{"formula": "2H-WSe₂", "case": "-1% uniaxial strain along [0001]", "xc": "LDA", "energy relative to the unstrained cell [meV/atom]": 0.411, "uniaxial stress, positive in tension [GPa]": -0.576}
{"formula": "CuAu-I ordered InGaAs2", "sg": "P-4m2", "case": "+2% uniaxial strain along [001]", "xc": "MS2", "energy relative to the unstrained cell [meV/atom]": 2.427, "uniaxial stress, positive in tension [GPa]": 1.519}
{"formula": "CsVOBrCl₃", "sg": "P1", "case": "-1% biaxial strain in the (100) plane", "xc": "PBEsol", "energy relative to the unstrained cell [meV/atom]": 0.240, "mean in-plane stress, positive in tension [GPa]": -0.153}
{"formula": "BaBi₂O₄", "sg": "C2/m", "case": "+1.2% biaxial strain in the (100) plane", "xc": "r2SCAN+D3(BJ)", "energy relative to the unstrained cell [meV/atom]": 1.298, "mean in-plane stress, positive in tension [GPa]": 0.873}
{"formula": "Ni₂AgCuIn₂", "sg": "P3m1", "case": "-2% biaxial strain in the (11-20) plane", "xc": "LDA", "remark": "doubtful", "energy relative to the unstrained cell [meV/atom]": 7.562}
{"formula": "famatinite-type Cu₃AsSe₄", "case": "+3% shear strain between [110] and [001]", "xc": "PET-MAD-S 1.6 (machine-learned potential)", "energy relative to the unstrained cell [meV/atom]": 2.327, "shear stress [GPa]": 1.096}
{"formula": "Na₂TlNbO₄", "sg": "I4̄2m", "case": "-3% biaxial strain in the (001) plane, other dimensions held", "xc": "GAM", "energy relative to the unstrained cell [meV/atom]": 13.06, "mean in-plane stress, positive in tension [GPa]": -3.864}
{"formula": "Co₂PtNiAlSi", "sg": "I2₁2₁2₁", "case": "-1.5% biaxial strain in the (100) plane, other dimensions held", "xc": "PET-OMAD-S (machine-learned potential)", "energy relative to the unstrained cell [meV/atom]": 7.796, "mean in-plane stress, positive in tension [GPa]": -6.514}
{"formula": "α-SrSiO₃", "case": "+3.6% biaxial strain in the (001) plane", "xc": "MACE-MPA-0 (machine-learned potential)", "energy relative to the unstrained cell [meV/atom]": 12.29, "mean in-plane stress, positive in tension [GPa]": 3.335}
{"formula": "BeTe", "sg": "F-43m", "case": "+6.75% shear strain between [110] and [001]", "xc": "PBEsol", "energy relative to the unstrained cell [meV/atom]": 15.83, "shear stress [GPa]": 3.413}
{"formula": "1T-HfSe₂", "case": "-0.5% uniaxial strain along [0001]", "xc": "rev-vdW-DF2", "energy relative to the unstrained cell [meV/atom]": 0.106, "uniaxial stress, positive in tension [GPa]": -0.205}
{"formula": "Cu₄Zr₂Se₃S₃", "sg": "Cm", "case": "-3% biaxial strain in the (001) plane", "xc": "r2SCAN", "energy relative to the unstrained cell [meV/atom]": 13.28, "mean in-plane stress, positive in tension [GPa]": -3.672}
{"formula": "FePt₂Ni", "sg": "P4/mmm", "case": "-0.5% biaxial strain in the (001) plane", "xc": "EAM (force field)", "energy relative to the unstrained cell [meV/atom]": 0.245, "mean in-plane stress, positive in tension [GPa]": -0.630}
{"formula": "ZnPbSn₂P₃Sb", "sg": "P1", "case": "+0.5% biaxial strain in the (100) plane", "xc": "GAM", "energy relative to the unstrained cell [meV/atom]": 0.225, "mean in-plane stress, positive in tension [GPa]": 0.276}
{"formula": "In₂ZrF₆", "sg": "C2/m", "case": "-1% uniaxial strain along [100]", "xc": "r2SCAN+SOC", "energy relative to the unstrained cell [meV/atom]": 0.268, "uniaxial stress, positive in tension [GPa]": -0.428}
{"formula": "LaPbO₂Br", "sg": "I4mm", "case": "-1% biaxial strain in the (001) plane", "xc": "PBEsol", "energy relative to the unstrained cell [meV/atom]": 1.708, "mean in-plane stress, positive in tension [GPa]": -1.291}